Calculated properties

When VCr3 in Fm-3m is calculated with LDA (VWN) (remark: doubtful: it includes the strain energy of another functional's geometry), the energy of mixing from V and Cr in the Im-3m structure is -71.89 meV/atom.
We ran RPA@r2SCAN on VCr in Pm-3m, No. 221 and found that its energy of mixing from V and Cr in the Im-3m structure is -61.91 meV/atom.